DD-PBE0 on HSE06 geometries predicts that Zn on the Al site in sapphire (alumina) (charge 0, spin 1/2, about C1 symmetry, nucleus: O with 4 Al at 1.86 to 1.99 Å, 2.65 Å from the atom with the most spin) has an isotropic ¹⁷O hyperfine constant A_iso of -5.75 MHz, an A_dip(¹⁷O) (A∥ = A_iso + 2A_dip) of -7.31 MHz, an e²qQ/h for ¹⁷O of 1.69 MHz and a spin-up minus spin-down electron count in the atom's Voronoi cell of 0.040 electrons.
DD-PBE0 on HSE06 geometries predicts that Y on Hf's site in monoclinic HfO2 (P21/c) (charge 0, spin 1/2, about C1 symmetry, nucleus: O with 3 Hf at 2.05 to 2.16 Å, 2.62 Å from the atom with the most spin) (remark: a lower, rearranged state exists) has an isotropic ¹⁷O hyperfine constant A_iso of -14.5 MHz, an A_dip(¹⁷O) (A∥ = A_iso + 2A_dip) of -15.6 MHz, an e²qQ/h for ¹⁷O of -1.40 MHz and a spin-up minus spin-down electron count in the atom's Voronoi cell of 0.092 electrons.
DD-PBE0 on HSE06 geometries predicts that interstitial C in α-quartz SiO2 (P3221) (charge -1, spin 1/2, about C1 symmetry, nucleus: O with 2 Si at 1.61 to 1.63 Å, 2.87 Å from the atom with the most spin, the lower in isotropic coupling's size of 2 such) has an isotropic ¹⁷O hyperfine constant A_iso of -3.54 MHz, an A_dip(¹⁷O) (A∥ = A_iso + 2A_dip) of -1.47 MHz, an e²qQ/h for ¹⁷O of -5.34 MHz and a spin-up minus spin-down electron count in the atom's Voronoi cell of 0.011 electrons.
DD-PBE0 on HSE06 geometries predicts that the complex formed by the H interstitial and the H interstitial in ordered Hf0.5Zr0.5O2 (Pc) (polar orthorhombic phase, Hf and Zr in alternate (001) planes, charge -1, spin 1/2, about C1 symmetry, nucleus: O with 2 Zr at 2.05 to 2.18 Å, 1 Hf at 2.10 Å and 1 H at 2.25 Å, 2.18 Å from the atom with the most spin) (remark: this charge is never the stable one) has an isotropic ¹⁷O hyperfine constant A_iso of -6.32 MHz, an A_dip(¹⁷O) (A∥ = A_iso + 2A_dip) of -4.86 MHz, an e²qQ/h for ¹⁷O of 1.60 MHz and a spin-up minus spin-down electron count in the atom's Voronoi cell of 0.033 electrons.
PBEsol on HSE06 geometries predicts that the complex formed by C on the O site and a vacant O site in monoclinic zirconia (charge +1, spin 1/2, on the O site with 4 Zr at a mean 2.21 Å and the O site with 3 Zr at a mean 2.09 Å, about C1 symmetry, nucleus: O with 4 Zr at 2.16 to 2.27 Å, 2.62 Å from the atom with the most spin) (remark: this charge is never the stable one) has an isotropic ¹⁷O hyperfine constant A_iso of -18.1 MHz, an A_dip(¹⁷O) (A∥ = A_iso + 2A_dip) of -10.0 MHz and a spin-up minus spin-down electron count in the atom's Voronoi cell of 0.068 electrons.
r²SCAN on HSE06 geometries gives N on O's site in HfSiO4 (I41/amd) (charge 0, spin 1/2, about Cs symmetry, nucleus: O with 1 Si at 1.62 Å and 2 Hf at 2.11 to 2.26 Å, 2.81 Å from the atom with the most spin, mean of 2 alike) (remark: in a test radical the isotropic part was over 25% off the all-electron value) an isotropic ¹⁷O hyperfine constant A_iso of -2.79 MHz and an A_dip(¹⁷O) (A∥ = A_iso + 2A_dip) of -3.17 MHz.
HSE gives the complex formed by Al on the Zn site and interstitial O in IGZO (P2/m) (Ga and Zn ordered in rows, charge 0, spin 1/2, about C1 symmetry, nucleus: O with 1 Al at 1.79 Å, 1 Ga at 1.82 Å and 1 O at 2.05 Å, part of the defect and with the most spin) (remark: this charge is never the stable one) an isotropic ¹⁷O hyperfine constant A_iso of -62.6 MHz, an A_dip(¹⁷O) (A∥ = A_iso + 2A_dip) of -87.1 MHz, an e²qQ/h for ¹⁷O of -8.41 MHz, a η_EFG of 0.88, a spin-up minus spin-down electron count in the atom's Voronoi cell of 0.524 electrons and a spin-up minus spin-down s occupation in the atom's PAW sphere of 0.011 electrons.
HSE gives Cu on Ti's site in rutile TiO2 (P42/mnm) (charge -1, spin 1, about D2h symmetry, nucleus: O with 3 Ti at 1.95 to 1.99 Å, 4.51 Å from the atom with the most spin, mean of 2 alike) an isotropic ¹⁷O hyperfine constant A_iso of -1.12 MHz, an A_dip(¹⁷O) (A∥ = A_iso + 2A_dip) of -0.51 MHz, an e²qQ/h for ¹⁷O of 1.80 MHz, a η_EFG of 0.88, a spin-up minus spin-down electron count in the atom's Voronoi cell of 0.005 electrons and a PAW-sphere p spin population of the atom of 0.003 electrons.
PBEsol on HSE06 geometries predicts that P on the O site in β-gallium oxide (C2/m) (charge 0, spin 1/2, on the O site with 3 Ga at a mean 1.91 Å, about Cs symmetry, nucleus: O with 3 Ga at 1.84 to 1.96 Å, 3.16 Å from the atom with the most spin, mean of 2 alike) (remark: this charge is never the stable one) has an isotropic ¹⁷O hyperfine constant A_iso of -16.4 MHz, an A_dip(¹⁷O) (A∥ = A_iso + 2A_dip) of -4.33 MHz, an e²qQ/h for ¹⁷O of 6.59 MHz and a spin-up minus spin-down electron count in the atom's Voronoi cell of 0.031 electrons.